Compound & Space group & Method & Calculated band gap [eV] \\
\hline
AlAs$_{2}$B & Pmn2$_{1}$ & r2SCAN meta-GGA & 0.8 \\